First-principles data

r2SCAN gives a pair made of O-site F and Ti-site Mg (F_{O}–Mg_{Ti}) in rutile O₂Ti (space group P4₂/mnm) (charge -1) (remark: such values missed their lab check, which had only other elements) an initial-state Ti 2p core-level binding energy shift relative to the pristine crystal for an atom 2.4 Å from the defect center of -0.11 eV, an initial-state Ti 2p core-level binding energy shift relative to the pristine crystal for an atom 2.9 Å from the defect center of -0.11 eV and an initial-state Ti 2p core-level binding energy shift relative to the pristine crystal for an atom 3.7 Å from the defect center of -0.20 eV.